Simulation summary

AgAuPb3Bi [C2]; r2SCAN; mass density: 11.92 g/cm³; E_compound − E_competing phases: 33 meV atom⁻¹; cohesive energy: 2.85 eV atom⁻¹; Fermi-level density of states: 0.42 per eV per atom